DFT results

DFT (PBEsol) gives a Ge-on-Si substitution (site 1 of 2) in PtPdSi₂ (P2₁/m) (under -3% of biaxial strain in the (010) plane (on the ordered crystal's own axes), 12.5% Ge) a lattice parameter a of 5.376 Å, a b of 3.716 Å, a cell length c of 5.799 Å, a mean distance between the dopant and its 8 nearest neighbours of 2.629 Å and an atomic volume change ΔΩ/Ω0 of 0.908 %.
PBE0@PBE gives a sheet of InGaS2 (R3m) (1 layer) a calculated bandgap of 3.6 eV.
DFT (LDA) predicts that Sn3Ge5 (P-43m) has a heat of formation of 0.1 eV per atom.
DFT (PBEsol) predicts that Pt₂Pd₂GeSi₃ (Pm) has an electronic DOS in a window of about ±0.4 eV centered on the Fermi energy of 0.266 states/eV per atom.